Within HSE06, the C(N)–C(N) pair in cubic boron nitride (charge +1, spin 1/2, about C2v symmetry, nucleus: B with 3 N at 1.51 to 1.53 Å, 1.93 Å from the atom with the most spin, mean of 2 alike) (remark: in a test radical the isotropic part was over 25% off the all-electron value) is found to have a ¹¹B isotropic HFCC of -2.32 MHz and a dipolar hyperfine coupling T of ¹¹B (A∥ = a_iso + 2T) of 4.15 MHz.
Within PBEsol on HSE06 geometries, the V(N)–B(Al) pair in aluminum nitride (charge 0, spin 1/2, about Cs symmetry, nucleus: B with 3 N at 1.60 to 1.62 Å, part of the defect and with the most spin) is found to have a ¹¹B isotropic HFCC of 169 MHz, a dipolar hyperfine coupling T of ¹¹B (A∥ = a_iso + 2T) of 27.0 MHz, a nuclear quadrupole coupling constant of ¹¹B of -0.21 MHz and a spin-up minus spin-down electron count in the atom's Voronoi cell of 0.457 electrons.
The Y(Hf)–B(Si) pair in hafnium silicate in #141 (charge -1, spin 1/2, about Cs symmetry, nucleus: B with 4 O at 1.46 to 1.49 Å, part of the defect, 1.48 Å from the atom with the most spin) was studied in r2SCAN on HSE06 geometries (remark: in a test radical the isotropic part was over 25% off the all-electron value), where its ¹¹B isotropic HFCC equals -21.6 MHz and its dipolar hyperfine coupling T of ¹¹B (A∥ = a_iso + 2T) equals -2.77 MHz.
The Mn(Ga)–B(Ga) pair in gallium nitride (charge +1, spin 3/2, about C1 symmetry, nucleus: B with 4 N at 1.65 to 1.67 Å, part of the defect, 3.15 Å from the atom with the most spin) was studied in PBEsol on HSE06 geometries, where its ¹¹B isotropic HFCC equals 5.49 MHz, its dipolar hyperfine coupling T of ¹¹B (A∥ = a_iso + 2T) equals 1.02 MHz, its nuclear quadrupole coupling constant of ¹¹B equals 0.17 MHz and its spin-up minus spin-down electron count in the atom's Voronoi cell equals 0.018 electrons.
B on C's site next to Si on C's site in 4H-SiC in P63mc (4H polytype, charge 0, spin 1/2, on the quasi-cubic site of C and the quasi-cubic site of C, about C1 symmetry, nucleus: B with 4 Si at 1.92 to 1.98 Å, part of the defect and with the most spin) was studied in PBEsol on HSE06 geometries, where its ¹¹B isotropic HFCC equals 16.1 MHz, its dipolar hyperfine coupling T of ¹¹B (A∥ = a_iso + 2T) equals 13.4 MHz, its nuclear quadrupole coupling constant of ¹¹B equals 1.21 MHz and its spin-up minus spin-down electron count in the atom's Voronoi cell equals 0.194 electrons.